Calculated properties

Y2CoCu (Amm2) | r2SCAN | mean spins by Hirshfeld partitioning (Co) 1.25 μB
Sr5AgO6 (C2/m) | r2SCAN shifted to the HSE06 gap | direct absorption coefficient at 589 nm 15 per μm
tetragonal BiOCl, interstitial oxygen (O(i)) | r2SCAN+rVV10 with HSE06 band edges | (2+/+) thermodynamic transition level above the valence band edge 0.05 eV
IrAg2Zn8 (Immm), 193Ir Mössbauer spectrum | r2SCAN | Ir quadrupole splitting -0.95 mm/s | Vzz(Ir) -5.98 ×10²¹ V/m² | EFG asymmetry (Ir) 0.43
Ag1 F6 Sb1 (Ia-3), nickel replacing antimony (NiSb) | r2SCAN with HSE06 band edges (remark: further charges may be stable) | (0/-) thermodynamic transition level above the valence band edge 1.13 eV | (0/-) thermodynamic transition level below the conduction band edge 2.60 eV | (-/2-) thermodynamic transition level above the valence band edge 2.55 eV | (-/2-) thermodynamic transition level below the conduction band edge 1.18 eV | (2-/3-) thermodynamic transition level below the conduction band edge 0.04 eV
film of tetragonal NbGa3 (101) on SiO2 (100) (I-42d) | r2SCAN+rVV10 (remark: this method failed a lab check: work of separation) | interface separation energy 0.99 J m⁻²
P4/nmm AgLaOS(001) on Pnma SrZrO3(010) | r2SCAN+rVV10 | interfacial dipole shift 0.87 eV
Ni1 Si1 Sr2 (R3m) | r2SCAN+rVV10 | plasma frequency 2.53 eV | vF,rms 2.92 ×10⁵ m/s | resistivity–mean free path product (ρλ) 29.7 ×10⁻¹⁶ Ω m² | minimum unscreened plasma frequency 0.75 eV | ωp,max 3.05 eV | electrical resistivity times electron mean free path (ρ·λ) for transport along the best axis 21.3 ×10⁻¹⁶ Ω m²
I41/amd SrCu2O2(100) on P3221 SiO2(10-10) | r2SCAN+rVV10 with HSE06 band edges | valence band offset Ev(SrCu2O2) − Ev(SiO2) 3.30 eV | conduction band offset Ec(SrCu2O2) − Ec(SiO2) -1.47 eV
Ba6NiRh (R-3) | r2SCAN | Vzz(Ba) -5.96 ×10²¹ V/m² | EFG asymmetry (Ba) 0.40 | magnitude of the Ba quadrupole coupling constant 34.0 MHz | position of the highest-frequency peak in the barium NQR spectrum 17.4 MHz | Vzz(Ni) -0.39 ×10²¹ V/m² | EFG asymmetry (Ni) 0.00
Al1 Ge2 Sr3 (Pnma) | r2SCAN | Vzz(Al) 0.97 ×10²¹ V/m² | EFG asymmetry (Al) 0.06 | magnitude of the Al quadrupole coupling constant 3.45 MHz | position of the highest-frequency peak in the aluminum NQR spectrum 1.04 MHz
Pt3 Ti2 Zn1 (C2/m) | r2SCAN | EFG asymmetry (Zn) 0.18